Simulation summary

| Formula | Symmetry | Method | Result |
|---|---|---|---|
| lanthanum tin chloride La₅Sn₃Cl | P6₃/mcm | r²SCAN | principal EFG component V_zz at the Sn site 9.02 ×10²¹ V/m²; (V_xx − V_yy)/V_zz at the Sn site 0.12; principal EFG component V_zz at the Cl site -0.23 ×10²¹ V/m²; (V_xx − V_yy)/V_zz at the Cl site 0.00; absolute value of eQV_zz/h at the chlorine nucleus 0.460 MHz; highest NQR transition frequency for Cl 0.230 MHz |
| rubidium cadmium plutonium bromide RbCdPuBr₆ | P3̄1c | r2SCAN+U | principal EFG component V_zz at the Br site -12.7 ×10²¹ V/m²; (V_xx − V_yy)/V_zz at the Br site 0.58; absolute value of eQV_zz/h at the bromine nucleus 94.7 MHz; highest NQR transition frequency for Br 49.9 MHz |
| sodium lead fluoride Na₂PbF₆ | P3̄1m | r²SCAN | principal EFG component V_zz at the Na site -0.025 ×10²¹ V/m²; (V_xx − V_yy)/V_zz at the Na site 0.00; absolute value of eQV_zz/h at the sodium nucleus 0.062 MHz; highest NQR transition frequency for Na 0.031 MHz; principal EFG component V_zz at the Pb site 0.66 ×10²¹ V/m²; (V_xx − V_yy)/V_zz at the Pb site 0.00 |
| K2Pb2USe6 | C2/m | r2SCAN+rVV10 | principal EFG component V_zz at the U site 5.67 ×10²¹ V/m²; (V_xx − V_yy)/V_zz at the U site 0.73 |
| LaPTe | Pnma | r2SCAN+rVV10 | principal EFG component V_zz at the La site -2.70 ×10²¹ V/m²; (V_xx − V_yy)/V_zz at the La site 0.00; absolute value of eQV_zz/h at the lanthanum nucleus 13.5 MHz; highest NQR transition frequency for La 2.89 MHz; principal EFG component V_zz at the P site -12.9 ×10²¹ V/m²; (V_xx − V_yy)/V_zz at the P site 0.56 |
| Ba-Rh-Ir compound Ba₂RhIr | R3m | r2SCAN+rVV10 | principal EFG component V_zz at the Rh site 5.49 ×10²¹ V/m²; (V_xx − V_yy)/V_zz at the Rh site 0.00 |
| Ti2RuZn | P4/mmm | r²SCAN | principal EFG component V_zz at the Ti site -0.58 ×10²¹ V/m²; (V_xx − V_yy)/V_zz at the Ti site 0.00; absolute value of eQV_zz/h at the titanium nucleus 3.48 MHz; highest NQR transition frequency for Ti 0.745 MHz; principal EFG component V_zz at the Ru site 0.86 ×10²¹ V/m²; (V_xx − V_yy)/V_zz at the Ru site 0.00 |
| bismuth tin selenide BiSn₅Se₆ | C2/m | r2SCAN+rVV10 | principal EFG component V_zz at the Bi site -23.6 ×10²¹ V/m²; (V_xx − V_yy)/V_zz at the Bi site 0.48; absolute value of eQV_zz/h at the bismuth nucleus 241 MHz; highest NQR transition frequency for Bi 39.3 MHz |